r2SCAN+U predicts that MgCoMn3O8 (C2/m) has a m_h* (3° from a) of 0.94 m0, a hole effective mass along [010] of 2.2 m0 and a m* of holes at 3° from the normal to (001) of 14 m0.